First-principles data

Crystal, Symmetry, System, Method, Remark, log10 permeability in atoms/(m·s) at 100 °C, log10 permeability in atoms/(m·s) at 400 °C, log10 permeability in atoms/(m·s) at 800 °C
Al3Sc, Pm-3m, "Br migration by the interstitial mechanism, at rest Br takes a site of Al and pushes that atom out, under 1 bar of Br2, as if the solution stayed dilute and no compound formed", r2SCAN+rVV10 + harmonic transition-state theory on rescaled r2SCAN geometries and vibrations, "not checked against measurements; the small cell strains the saddle, raising its energy", -58.7, -24.8, -9.0
Ta, Im-3m, "N migration by the interstitial mechanism, under 1 bar each of NH3 and H2, as if the solution stayed dilute and no compound formed", r2SCAN+rVV10 + harmonic transition-state theory on rescaled r2SCAN geometries and vibrations, "the same calculation in r2SCAN missed its lab check on diffusivities; beyond the dilute limit, so only a formal value", 35.6, 30.3, 28.1